{"compound": "ZnAu₉Mg₂", "space_group": "#123", "system": "point defect Bᵢ×, 24-atom cell, chemical potentials of the pure elements", "method": "BEEF-vdW", "remark": "doubtful: it includes the strain energy of another functional's geometry", "defect formation enthalpy ΔH_f [eV]": 2.55}
{"compound": "Au5AgSi", "space_group": "P4/mmm", "system": "neutral Si vacancy, 28-atom cell, from the pure elements", "method": "PET-OMAD-S (machine-learned potential)", "defect formation enthalpy ΔH_f [eV]": 0.96}
{"compound": "MgZn7O8", "space_group": "Cm", "system": "neutral Zn vacancy (site 1 of 7), 32-atom cell, from the pure elements", "method": "PET-OMat-S+D3(BJ) (machine-learned potential)", "defect formation enthalpy ΔH_f [eV]": 5.58}
{"compound": "Ga₅InP₃As₃", "space_group": "#25", "system": "point defect As_Ga× (next to 4 As), 24-atom cell, chemical potentials of the pure elements", "method": "PBEsol+D3(BJ)", "remark": "doubtful: it includes the strain energy of another functional's geometry", "defect formation enthalpy ΔH_f [eV]": 1.99}
{"compound": "RhKRb₂Cl₆", "space_group": "#164", "system": "point defect V_Cl×, 30-atom cell, chemical potentials of the pure elements", "method": "PBEsol", "defect formation enthalpy ΔH_f [eV]": 2.46}
{"compound": "Hf₅CN₄", "space_group": "#139", "system": "point defect V_Hf× (next to 4 C and 2 N), 50-atom cell, chemical potentials of the pure elements", "method": "HSE06", "remark": "doubtful: it includes the strain energy of another functional's geometry", "defect formation enthalpy ΔH_f [eV]": 5.19}
{"compound": "Na2IrF6", "space_group": "P-31m", "system": "neutral F vacancy, 27-atom cell, from the pure elements", "method": "HSE06", "remark": "doubtful: it includes the strain energy of another functional's geometry", "defect formation enthalpy ΔH_f [eV]": 4.07}
{"compound": "HgRbCsF₆", "space_group": "#156", "system": "point defect Oᵢ×, 27-atom cell, chemical potentials of the pure elements", "method": "HSE06", "remark": "doubtful: it includes the strain energy of another functional's geometry", "defect formation enthalpy ΔH_f [eV]": 0.46}
{"compound": "SnSi₂N₄", "space_group": "#9", "system": "point defect Liᵢ×, 28-atom cell, chemical potentials of the pure elements", "method": "PBEsol", "defect formation enthalpy ΔH_f [eV]": 1.29}
{"compound": "Zr4NbCN4", "space_group": "R-3m", "system": "neutral B interstitial, 30-atom cell, from the pure elements", "method": "MACE-MPA-0 (machine-learned potential)", "defect formation enthalpy ΔH_f [eV]": 3.44}
{"compound": "Cs2TiSb2", "space_group": "Ibam", "system": "neutral Cs vacancy, 30-atom cell, from the pure elements", "method": "LDA", "remark": "doubtful: it includes the strain energy of another functional's geometry", "defect formation enthalpy ΔH_f [eV]": 2.38}
{"compound": "Al₁₆Rh₇Ti₆", "space_group": "#225", "system": "point defect Rh_Ti×, 29-atom cell, chemical potentials of the pure elements", "method": "rev-vdW-DF2", "defect formation enthalpy ΔH_f [eV]": -0.22}